First-principles data

| Compound | Symmetry | Case | Method | Result |
|---|---|---|---|---|
| ordered In<sub>0.75</sub>Ga<sub>0.25</sub>S | No. 11 | - | DFT-r2SCAN | magnetization M 0.00 Bohr magnetons per atom |
| potassium manganese oxide KMn<sub>3</sub>O<sub>6</sub> | No. 8 | - | r2SCAN+U | maximum local moment m<sub>max</sub> 3.35 μB; μ_0M_s 0.00 T; ferromagnetic stabilization energy relative to the lowest competing magnetic order -8 meV per magnetic atom |
| Mn<sub>3</sub>ScO<sub>5</sub>H | No. 12 | - | r2SCAN+rVV10 | maximum local moment m<sub>max</sub> 3.84 μB; μ_0M_s 0.00 T; ferromagnetic stabilization energy relative to the lowest competing magnetic order -248 meV per magnetic atom |
| RaTi<sub>2</sub>OTe<sub>2</sub> | No. 123 | double counting: fixed, kelvin: 600 | PBEsol+DMFT at 600 K with a fixed double counting, paramagnetic | charge gap of the paramagnetic DMFT solution 0.0 eV; mass renormalisation factor within DMFT 1.7; linear specific-heat coefficient γ (DMFT, per f.u.) 26.0 mJ/(mol K²); maximum single-axis long-lived local moment of the paramagnetic phase from DMFT 0.7 μB; largest equal-time local moment along one axis in DMFT 1.69 μB |
| lutetium silver fluoride LuAgF<sub>4</sub> | No. 11 | - | DFT-HSE06 | mean atomic volume 13.1 A^3/atom |
| Ti<sub>5</sub>Ta<sub>2</sub>B<sub>10</sub>N<sub>2</sub> | No. 166 | - | DFT-r2SCAN | magnetization M 0.00 Bohr magnetons per atom |
| titanium tungsten carbide Ti<sub>2</sub>WC<sub>3</sub> | No. 164 | - | DFT-PBE | mean atomic volume 10.2 A^3/atom |
| NaVTeO<sub>6</sub> | No. 46 | - | DFT-r2SCAN | mean atomic volume 13.9 A^3/atom |